Compound & System & Theory & Remark & Conduction-electron optical mass m$_{opt}$ [m_0] & ħω_p [eV] \\
\hline
AlN:O (P63mc, [O] = 3.0×10²¹ cm⁻³, 6.25% of N sites) & neutral dopants in a periodic supercell, undoped r2SCAN lattice parameters, without SOC & DFT (r2SCAN) & the same calculation in HSE06 missed its lab check; the sampled k-points may miss some valleys & 0.559 & 2.72 \\